- AlEt3 adsorbed on bare GaAs(110), undissociated, 0.74 molecules/nm²: r²SCAN+rVV10 (remark: partly dissociated, with a bond stretched by over 18%) surface distortion energy 0.65 eV, distortion energy of the adsorbate, E_dist,ads 2.55 eV, interaction energy between the deformed adsorbate and the deformed surface -4.79 eV, adsorption energy contribution from nonlocal vdW correlation -0.54 eV
- sapphire (aluminum oxide), As dopant on an O site, total spin moment of 0 μB in the +3 charge state and 1 μB in the +2 charge state, with a metastable structure in the +2 charge state: HSE (remark: it has rearranged away from the named sites; one charge is never the lowest (negative U)) total mass-weighted distortion ΔQ (+3/+2) 3.60 amu^½ Å, maximum displacement of any atom between the q = +3 and q = +2 geometries 0.34 Å
- gaseous Ti(C5Me5)H3, name: trihydrido(pentamethylcyclopentadienyl)titanium: ωB97X-D3(BJ) net atomic charge of titanium in the Hirshfeld scheme 0.33 e, Hirshfeld charge on the pentamethylcyclopentadienyl ligand 0.15 e, Hirshfeld atomic charge of each terminal H bound to the Ti centre -0.16 e
- GaF3(01-12) at its fivefold site, reaction Ga(OH)* + F* + H2O(g) → Ga(OH)2* + HF(g) at a top Ga atom (originally bonded to 5 F), 2.01 nm² surface cell: rev-vdW-DF2//r²SCAN+rVV10 (remark: not checked against measurements) reaction energy of the ligand's uptake -0.06 eV